First-principles data

trigonal MgCl2 (0001)/cubic GaAs (110)
functional: r2SCAN+rVV10
separation work: 0.155 J m⁻²
minimum atom–atom distance between film and substrate: 3.49 Å
interface dipole potential: -0.0523 eV

cubic SrF2 (110)/orthorhombic CsPbBr3 (010)
functional: r2SCAN+rVV10
separation work: 0.481 J m⁻²
minimum atom–atom distance between film and substrate: 2.49 Å
interface dipole potential: -1.65 eV

cubic BaF2 (110)/cubic SnF3 (110)
functional: r2SCAN+rVV10
separation work: 0.291 J m⁻²
minimum atom–atom distance between film and substrate: 2.72 Å
interface dipole potential: -0.538 eV

orthorhombic Ag2O3 (010)/monoclinic GdTaO4 (001)
functional: r2SCAN+rVV10
separation work: 1.72 J m⁻²
minimum atom–atom distance between film and substrate: 2.00 Å
interface dipole potential: -0.439 eV